At the DFT (r2SCAN) level, CdTi4N3 (P63/mmc) shows a ΔE<sub>f</sub> of -1.53 eV atom⁻¹. At the r²SCAN+U ΔSCF, scaled to measurement level, BaLaGa3O7 (Cmm2) shows an estimated position of the lowest-energy 4f–5d absorption of trivalent cerium of 3.58 eV. At the DFT (r2SCAN) level, orthorhombic ordered W<sub>0.375</sub>Mo<sub>0.625</sub> (#25) shows a density ρ of 13.60 g/cm3, an energy above the lowest-energy combination of other phases of 7 meV per atom, an atomization energy per atom of 6.51 eV atom⁻¹ and a N(E<sub>F</sub>) of 0.51 per eV per atom. At the r²SCAN+rVV10 level, monoclinic TlAuBr<sub>4</sub> (#15) shows a total magnetic moment per atom of 0.00 μB per atom. According to DFT (r2SCAN), the (131) facet of orthorhombic TcIr<sub>2</sub> (#63) has a work function Φ of 5.22 eV. At the DFT (r2SCAN) level, tetragonal CaSnSe<sub>2</sub> (#123) shows a total magnetic moment per atom of 0.00 μB per atom. At the r²SCAN+rVV10 level, tetragonal AgZnGaSe<sub>3</sub> (#122) shows an elastic shear modulus of 21 GPa and a Young modulus of 57 GPa. According to DFT (r2SCAN), trigonal Hf<sub>2</sub>(CN<sub>2</sub>)N<sub>2</sub> (#164) has a ΔE<sub>f</sub> of -1.29 eV atom⁻¹.